DFT results

| formula | space group | theory | result |
|---|---|---|---|
| AlY<sub>7</sub>Si<sub>8</sub>O<sub>28</sub> | P2 | PBE0 | density 3.99 g/cm³; energy above competing phases 28 meV/atom |
| HgAl2O4 | Fd-3m | r2SCAN+rVV10 | density 7.04 g/cm³; energy above competing phases 102 meV/atom; cohesive energy 5.24 eV/atom |